Calculated properties

1. Bi3O3SF (space group Cmc2_1): r²SCAN+rVV10 volume 16.4 Å³ per atom
2. thallium monosulfide (space group I4/mcm): GGA-PBE magnetic moment 0.00 μB per atom